Calculated properties

Formula & Symmetry & System & Functional & Bulk modulus [GPa] & experiment \\
\hline
Co$_4$MnSn$_2$Ti & No. 129 & 2/2 SL & r2SCAN meta-GGA & 172 & - \\
W & - & - & PET-OMAD-S (machine-learned potential) & 295 & bulk modulus = 311 GPa (bcc) \\
FrKAgAuTe2 & P-3m1 & 2 + 2 superlattice & r2SCAN meta-GGA & 28 & - \\
FeTa$_2$V & No. 123 & - & PET-OMat-S (machine-learned potential) & 194 & - \\